First-principles data

EAM (force field) predicts that Ag5 Al1 in P4/mmm (uniaxial [100] strain of +1.5%) (remark: without LO-TO splitting) has a highest-frequency Γ mode without LO–TO splitting of 243 cm^-1.